Calculated properties

Task: estimate the DFT-HSE06 result for Cs2NaPbF6 in Fm-3m, #225.
Answer: maximum absolute site-projected moment within Pb spheres 0.19 μB and maximum absolute site-projected moment within F spheres 0.10 μB

Task: estimate the DFT-r2SCAN result for Y2AgF7 in R-3m.
Answer: electron effective mass m* 0.87 m_0

Q: What does r²SCAN+rVV10 give for CsPbInSe3 in Cmcm?
A: The volume per atom is 34.0 Å³/atom.

Task: estimate the r²SCAN+rVV10 result for TlCuZrTeS2 in Cmcm, #63.
Answer: absorptive part of the interband relative permittivity at 0.5 eV 0.95, absorptive part of the interband relative permittivity at 0.75 eV 0.66, absorptive part of the interband relative permittivity at 1 eV 1.6, absorptive part of the interband relative permittivity at 1.25 eV 2.0, absorptive part of the interband relative permittivity at 1.5 eV 2.9 and absorptive part of the interband relative permittivity at 2 eV 8.6

Q: What does DFT-r2SCAN give for Sr6Ir2In in Immm?
A: The average Bader volume of Sr is 24.9 Å³, the average Bader volume of Ir is 40.3 Å³ and the average Bader volume of In is 63.7 Å³.

Task: estimate the r²SCAN+U result for Mg3Fe3(PO4)4 in P1, #1.
Answer: volume per atom 12.5 Å³/atom

Q: What does r²SCAN+rVV10 give for KBeCl3 in C2/m, #12?
A: The effective mass of holes at 15° to the c-axis is 3.3 m_0, the m_h* along b is 4.1 m_0 and the valence-band hole effective mass at an angle of 15° to the reciprocal axis a* is 7.7 m_0.

Task: estimate the DFT-r2SCAN result for Li7Ba2 in R-3m.
Answer: optical absorption per unit volume of a small spherical particle in water between 400 and 700 nm 85 μm²/μm³ and optical absorption per unit volume of a small spherical particle in water between 700 and 1350 nm 4.8 μm²/μm³

Task: estimate the DFT-r2SCAN result for Au3SbS3 in R3c, #161.
Answer: formation energy from the elements -0.18 eV per atom

Task: estimate the DFT-r2SCAN result for GdHoCu2O2S2 in P4mm, #99.
Answer: NN Ho–O separation 2.21 Å, NN Gd–O separation 2.25 Å and NN Cu–S separation 2.38 Å

Task: estimate the DFT-r2SCAN result for Ba2RhIr3Sb4 in P-4m2, #115.
Answer: density of states at the Fermi level with spin-orbit coupling 0.51 per eV per atom

Task: estimate the DFT-r2SCAN result for Ba3Rh4Ge16 in I4/mmm.
Answer: colour parameter L* 78, a* coordinate in CIELAB color space 2, b* coordinate in CIELAB colour space -1 and metric chroma C*_ab 2

Task: estimate the DFT-r2SCAN result for Ca2MnH6 in Fm-3m.
Answer: ΔE_hull 0.0 meV per atom, cohesive energy per atom 2.90 eV per atom and crystal density 2.65 g/cc

Q: What does DFT-r2SCAN give for C40 VGe2 in P6422?
A: The local magnetic moment on V is 0.43 μB.

Q: What does DFT-r2SCAN give for Y6Si2AsSe3 in C2/m, #12?
A: The formation energy from the elements is -1.70 eV per atom.

Task: estimate the DFT-HSE06 result for HgGaPaO5 in C2/c.
Answer: theoretical E_g (direct) 3.86 eV, theoretical band gap in the presence of spin-orbit coupling 3.63 eV and theoretical SOC-corrected minimum direct gap 3.77 eV

Q: What does DFT-r2SCAN give for Sc6Rh2Ga in Immm?
A: The number of electrons in occupied 3d states per Sc atom is 1.8, the centroid of the occupied Sc 3d PDOS (E_F = 0) is -1.61 eV, the number of electrons in occupied 4d states per Rh atom is 8.4, the centroid of the occupied Rh 4d PDOS (E_F = 0) is -3.01 eV, the number of electrons in occupied 4s states per Ga atom is 1.3 and the centroid of the occupied Ga 4s PDOS (E_F = 0) is -6.41 eV.

Q: What does r²SCAN+rVV10 give for Tl3Ce2BiS6 in C2/m, #12?
A: The magnitude of the Ce spin magnetic moment with spin-orbit coupling is 0.97 μB.

Q: What does DFT-r2SCAN give for Mg3AgGa in C2/m?
A: The unscreened Drude plasma energy is 6.02 eV, the minimum principal-axis bare plasma energy ħω_p,min is 5.50 eV, the energy of the lowest plasmon mode is 11.39 eV, the negative of the ratio of the real to the imaginary part of the permittivity at 633 nm is 1.1, the absorptance averaged over the solar spectrum in the opaque limit is 19 % and the daylight transmittance of a 10 nm film is 15 %.

Task: estimate the DFT-HSE06 result for Mg3MoO6 in R3.
Answer: theoretical band gap 3.85 eV

Q: What does DFT-r2SCAN give for LiTh2Ir4Si3 in P-4m2, #115?
A: The volume per atom is 17.2 Å³/atom.

Q: What does DFT-r2SCAN give for La2YMg5 in I4/mmm, #139?
A: The saturation magnetisation μ_0M_s is 0.020 T and the spin polarisation P(E_F) is -1 %.

Task: estimate the DFT-r2SCAN result for Rh5IrPd2 in I4/mmm.
Answer: reflectance at 450 nm 76 %, reflectance at 550 nm 80 %, reflectance at 633 nm 82 % and reflectance at 650 nm 82 %

Q: What does DFT-r2SCAN give for PbPuO4 in Pbcm, #57?
A: The theoretical band gap is 0.83 eV.